r2SCAN meta-GGA predicts that self-trapped holes (a peroxide at charge +2) in amorphous In-Ga-Zn oxide (In:Ga:Zn = 4:1:1) (on atoms within a few Å of an O site at the top of the valence band, originally bonded to Ga at 1.83 Å, Zn at 1.94 Å, Zn at 2.10 Å, In at 2.17 Å) (remark: a learned potential made the glass; not checked against measurements, and a related check on crystals missed; a single hole may be bound too weakly; one site in one model; includes a lasting rearrangement of the glass; a lower form of another sort isn't counted; the holes would rather be in the valence band) has a charge-state transition level (+/0) under the CBM of 1.46 eV and a charge-state transition level (+/0) referenced to the VBM of -0.30 eV.

r2SCAN meta-GGA predicts that vacant O site in amorphous In–Ga–Zn oxide (In:Ga:Zn = 3:1:1) (number of atoms: 168, sample index: 5) (remark: a learned potential made the glass; not checked against measurements; the RPA puts such levels lower in energy) has a (+2/0) charge transition level below the conduction band minimum, between the most stable site of each charge state of -0.35 eV.

HSE06 (relaxed in HSE06) gives F on O's site in amorphous In-Ga-Zn oxide (In:Ga:Zn = 5:1:3) (at an O site originally bonded to Ga at 1.88 Å, In at 2.16 Å, In at 2.18 Å, In at 2.23 Å) (remark: a learned potential made the glass; not checked against measurements; one site in one model; includes a lasting rearrangement of the glass) a charge-state transition level (+/-) under the CBM of -0.89 eV.

HSE06 (relaxed in HSE06) gives the N_O defect in a-In-Zn-O (In/Zn = 1/5) (site: O, original bond lengths: O–Zn 2.00 and 2.11 Å, O–In 2.15 and 2.21 Å) (remark: a learned potential made the glass; not checked against measurements, and a related check on crystals missed; the RPA puts such levels lower in energy; one site in one model) a charge-state transition level (+/-) under the CBM of 0.39 eV.

HSE06 hybrid DFT predicts that the Cl_O defect in a-In-Ga-O (In/Ga = 2/1) (site: O, original bond lengths: O–Ga 1.87 and 1.89 Å, O–In 2.41 and 2.47 Å) (remark: a learned potential made the glass; not checked against measurements; one site in one model) has a charge-state transition level (+/-) under the CBM of -0.70 eV.

r2SCAN meta-GGA predicts that O interstitial in amorphous In-Ga-Zn-O (In:Ga:Zn = 1:2:1) (at a site where it rests at charge 0 as a peroxide ion, with O bonded to Ga at 1.91 Å, Zn at 1.94 Å, and O bonded to Ga at 1.87 Å) (remark: a learned potential made the glass; not checked against measurements, and a related check on crystals missed; a single hole may be bound too weakly; one site in one model) has a charge-state transition level (0/-) under the CBM of 1.08 eV, a charge-state transition level (-/2-) under the CBM of 0.86 eV, a charge-state transition level (0/-) referenced to the VBM of 0.54 eV and a charge-state transition level (-/2-) referenced to the VBM of 0.77 eV.

HSE06 (relaxed in HSE06) predicts that low-density amorphous InGaZnO<sub>4</sub> (mass density 4.75 g/cm³) containing an O_i defect (site forming a peroxide in charge state 0, one O bonded to Zn (1.92 Å) and In (2.20 Å), the other to two In (2.14 and 2.31 Å)) (remark: a learned potential made the glass; not checked against measurements, and a related check on crystals missed; one site in one model; includes a lasting rearrangement of the glass) has a charge-state transition level (0/-) under the CBM of 0.31 eV and a charge-state transition level (0/-) referenced to the VBM of 2.51 eV.

HSE06 (relaxed in HSE06) gives vacant O site in amorphous In–Ga–Zn oxide (In:Ga:Zn = 5:1:6) (number of atoms: 162, sample index: 5) (remark: a learned potential made the glass; not checked against measurements; the RPA puts such levels lower in energy) a (+2/0) charge transition level below the conduction band minimum, between the most stable site of each charge state of -0.31 eV.

HISS predicts that N on O's site in amorphous In-Ga-Zn oxide (In:Ga:Zn = 1:3:2) (at an O site originally bonded to Ga at 1.86 Å, Ga at 1.87 Å, Ga at 2.19 Å, In at 2.30 Å) (remark: a learned potential made the glass; not checked against measurements, and a related check on crystals missed; a single hole may be bound too weakly; one site in one model) has a charge-state transition level (0/-) under the CBM of 1.77 eV and a charge-state transition level (0/-) referenced to the VBM of 1.91 eV.

HSE06 (relaxed in HSE06) gives F on O's site in amorphous In-Ga-Zn oxide (In:Ga:Zn = 2:3:1) (at an O site originally bonded to Ga at 1.86 Å, Zn at 2.05 Å, In at 2.10 Å, In at 2.30 Å) (remark: a learned potential made the glass; not checked against measurements; one site in one model) a charge-state transition level (+/-) under the CBM of -1.09 eV.

r2SCAN+rVV10 predicts that the Co adatom defect in free-standing monolayer h-BN (remark: the conduction band edge is a weakly bound state; such values missed their lab check) has a charge-state transition level (+/0) under the CBM of 4.06 eV and a charge-state transition level (0/-) under the CBM of 0.78 eV.

r2SCAN meta-GGA gives two H trapped at one O vacancy in amorphous In–Ga–Zn–O with an In:Ga:Zn cation ratio of 1:1:4 (per-site values, averaged) (remark: a learned potential made the glass; not checked against measurements; the RPA puts such levels lower in energy) a charge-state transition level (2+/0) under the CBM of -0.61 eV and an E<sub>CBM</sub> − ε(+2/0), with any energy-lowering hop made in each charge state of -0.54 eV.